DFT results

| compound | case | method | remark | result |
|---|---|---|---|---|
| added oxygen atom in amorphous Ti$_{42}$Si$_{8}$N$_{50}$ | average over structural models, each at its lowest-energy site | DFT-r2SCAN | a learned potential made the glass | distance from O to the nearest host atom 1.75 Å; coordination number of O 3 |
| NiAl(110) surface carrying 1.1 F atoms per nm² on its terrace | etch step *Ni + *F → NiF(g) (the Ni is an adatom, and takes F from the terrace), surface unit cell of 0.92 nm² | rev-vdW-DF2//r²SCAN+rVV10 | not checked against measurements; another form of the site takes a further ligand with no barrier; the open-shell product is less sure | E$_{a}$,overall (largest rise from any state to a later one, incl. desorption) 4.02 eV |
| CH$_{2}$CHCHCH(ads) → CHCHCHCH(ads) + H(ads) on the Ru(0001) surface | - | RPBE//rev-vdW-DF2 | not checked against measurements | reaction energy at infinite separation of the adsorbed species -0.29 eV |
| gaseous P(OMe)3 | name: trimethoxyphosphine | ωB97M-V//ωB97X-D3(BJ) | - | O 2p character of the orbital vacated on vertical ionization 40 %; P 3p character of the orbital vacated on vertical ionization 30 %; P 3s character of the orbital vacated on vertical ionization 19 %; C 2p character of the orbital vacated on vertical ionization 5 %; root-mean-square radius of the orbital emptied on vertical ionisation 1.7 Å |
| gaseous TiF3 | name: titanium trifluoride | B2GP-PLYP-D3(BJ)//ωB97X-D3(BJ) | not checked against measurements | adiabatic ionization energy 9.36 eV; E(neutral) − E(anion) with both at the neutral equilibrium geometry 0.86 eV; EA_adiab 0.92 eV; anion VDE 1.12 eV |
| a (110) superlattice of rutile TiO2 and SnO2 | 3 and 1 cation planes in turn, stress-free, space group P1, the ideal rutile cell's axes a ≤ b | r²SCAN+rVV10 | not checked against measurements; the rutile cell can't hold a distortion that may lower it; undoped rutile TiO2 comes out much too soft | average polar displacement of Ti along a 0.029 Å; average polar displacement of Ti along b 0.029 Å; c component of the average Ti polar displacement 0.008 Å |
| S-for-Al substitution at the (101)[010] symmetric tilt grain boundary in the θ phase CuAl$_{2}$ | one impurity atom per 0.92 nm² | DFT-PBEsol | not checked against measurements; a lower structure of the clean boundary exists | free-surface minus interface segregation energy per solute atom (Rice-Wang, negative = embrittling), with the solute at its as-cleaved surface site -0.61 eV |
| perovskite-type SrHfO$_{3}$ with 2 Ta on the Hf sublattice and 1 vacancy on the Sr sublattice per 8 formula units | minimum-energy configuration among those examined, symmetry P1, at zero applied stress | r²SCAN+rVV10 | not checked against measurements | effective number of neighbours coordinating hafnium 6; maximum Hf displacement from the ideal position 0.06 Å; average distance from Ta to its bonded neighbors 1.990 Å; minimum Ta bond distance d$_{min}$ 1.954 Å; effective number of neighbours coordinating tantalum 6; maximum Ta displacement from the ideal position 0.03 Å |
| amorphous carbon-doped silicon oxide (SiCOH) with a methyl/Si molar ratio of one third (represented by Si$_{30}$C$_{10}$O$_{55}$H$_{30}$) | reaction Si-O + H2O → Si-OH + H-O of one molecule with one Si-O bond, one site chosen for a low-lying TS, d(Si–O) = 1.62 Å, ∠Si–O–Si = 122°, 4 O on the attacked Si, 2 Si on the leaving O | r²SCAN on r²SCAN+rVV10 geometries | the same calculation in r2SCAN+rVV10 missed its lab check on reaction energies; the glass is a bond-switching model | ΔE$_{rxn}$ (vs. free molecule + empty glass, negative = favourable) -0.15 eV |
| rutile TiO$_{2}$ codoped with 1 Al_Ti and 1 Cl_O per 16 f.u. | most stable ordering identified (Cm), optimized at zero stress, undistorted rutile axes labeled so that a ≤ b | DFT-PBEsol | the same calculation in PBEsol on the r2SCAN+rVV10 structure missed its lab check; the rutile cell can't hold a distortion that may lower it | ε$_{∞}$ along a 6.58; clamped-ion permittivity along the b axis 6.58; high-frequency dielectric constant along c 8.10 |
| amorphous SiO$_{2}$ slab bearing 4.1 OH per square nanometer of surface | band of the Si-O stretch of OH bonded to Si (mixed with the motion of the slab's own bonds; one mode per cell) at the reacting site after the step O-H* + SiMe3Cl → O-SiMe2Cl* + CH4, 1.5 nm² supercell | DFT-PBEsol | one small patch, and a learned potential made the glass; the product may have lower forms | mean bond distance of the stretching bonds 1.638 Å |
| Σ27 (115)[1-10] symmetric tilt grain boundary in diamond-cubic Ge | - | DFT-r2SCAN | from thin grains and few k-points, so it can be tenths of an eV off | highest occupied level relative to the bulk VBM -0.37 eV; lowest unoccupied level with respect to the bulk conduction band bottom 0.12 eV |
| the reaction TiCpCl3* + SiI3* → TiCpCl2* + SiClI3* on Si-terminated TiSi(210) (axes b < c < a) | - | rev-vdW-DF2 | a lower path, on which other bonds change too, may exist; a much lower path may exist; further bonds break past the saddle | Ti-Cl bond length in the transition state (breaking bond) 3.10 Å; Cl-Si bond length in the transition state (forming bond) 4.12 Å; magnitude of the TS imaginary frequency with the slab atoms held fixed 68 cm-1; transition-state net Bader charge of the adsorbate -1.21 e; zero-point energy correction to the forward activation energy 0.01 eV |
| gas-phase reaction Ti(iBu)(NMe2)3 → TiH(NMe2)3 + Me2C=CH2 | - | CCSD(T)//PBE0-D3(BJ) | not checked against measurements | ΔH‡_298K for a single step 135.9 kJ mol⁻¹ |
| amorphous In-Ga-Zn oxide (In:Ga:Zn = 2:1:1) | O atom (neighbours Ga at 1.91 Å (which has 4 O), Zn at 1.99 Å (4 O), Zn at 2.09 Å (4 O), In at 2.24 Å (5 O); 2.89 Å from the defect) at an O vacancy (charge +1; the missing O was bonded to 2 In and 2 Zn; nearest metals Zn at 2.2 Å, In at 2.2 Å, In at 2.3 Å, Zn at 2.5 Å and Zn at 3.5 Å) | LAK on r²SCAN geometries | a learned potential made the glass; it may ionize in a larger cell; this form is never the stable one in HSE06 | s-orbital spin population in the atom's PAW sphere 0.006 electrons; p-projected spin density integrated over the atomic PAW sphere 0.034 electrons |
| decomposition of adsorbed SiH$_{2}$Br$_{2}$ to adsorbed SiH$_{2}$Br and adsorbed Br on the silicon-terminated (10$\bar{1}$1) face of hexagonal MoSi$_{2}$ | - | harmonic transition-state theory on RPBE//rev-vdW-DF2 | the surface itself rearranges; the saddle is mainly another motion than the bond's breaking; further bonds break past the saddle | log10(k$_{rev}$/s⁻¹) at 300 °C, per site at unit coverages 5.5 |